Task: estimate the PBEsol result for Cs2CuScCl6 (space group P-3m1).
Answer: conduction-band effective mass 1.49 m_e

Q: What does r2SCAN give for CdZn3Se4 (space group Amm2)?
A: The conduction-band effective mass is 0.11 m_e.

Q: What does PBE give for InAlO3 (space group R-3c)?
A: The conduction-band effective mass is 0.27 m_e.

Q: What does PBE+D3(BJ) give for WMoSe₄ (space group P-6m2) (-1% biaxial strain parallel to (0001))?
A: The conduction-band effective mass is 0.46 m_e.

Q: What does PBE give for Ba₂CaSn₃O₉ (space group P4/mmm)?
A: The conduction-band effective mass is 0.15 m_e.

Q: What does revPBE+D3(BJ) give for orthorhombic silicon(IV) sulfide (pressure: 2 GPa)?
A: The conduction-band effective mass is 0.72 m_e.

When unstrained SiC (4H, P63mc) is measured, the electron mass is 0.36 m_e (conductivity).
Task: estimate the GFN1-xTB (tight binding) result for 4H-carborundum (space group P6₃mc) (+0.8% biaxial strain parallel to (11-20)) (remark: doubtful).
Answer: conduction-band effective mass 0.54 m_e

Q: What does PBE give for CdZnSSe (space group P3m1) (-3% (0001) biaxial strain, out-of-plane dimension fixed)?
A: The conduction-band effective mass is 0.12 m_e.

Q: What does optB86b-vdW give for AgMg₂GaSe₄ (space group Pmn2₁) (+3.6% (010) biaxial strain, out-of-plane dimension fixed)?
A: The conduction-band effective mass is 0.14 m_e.

Q: What does r2SCAN give for a 2D form of PdTe₂ (palladium ditelluride) (isotropic in-plane strain of +1%) (remark: doubtful)?
A: The conduction-band effective mass is 0.53 m_e.

Q: What does PBE give for Hf₃ZrO₈ (space group Amm2) (+0.75% biaxial strain parallel to (001))?
A: The conduction-band effective mass is 0.90 m_e.

Q: What does r2SCAN give for CsSnI₂Br (space group Imma) (Imma ordering)?
A: The conduction-band effective mass is 0.09 m_e.

Task: estimate the PBE result for monoclinic hafnium(IV) oxide (-1% biaxial strain parallel to (010)).
Answer: conduction-band effective mass 1.19 m_e

Q: What does PBE give for Ag2Cu2OS (space group Cmm2) (-3% uniaxial strain along [100], other dimensions held)?
A: The conduction-band effective mass is 0.61 m_e.

Task: estimate the RPBE+U result for TiSi2O6 (space group C222) (-2.25% biaxial strain in the (100) plane, other dimensions held).
Answer: conduction-band effective mass 3.14 m_e

Q: What does r2SCAN give for KNaH₄N₂ (space group Pm)?
A: The conduction-band effective mass is 0.45 m_e.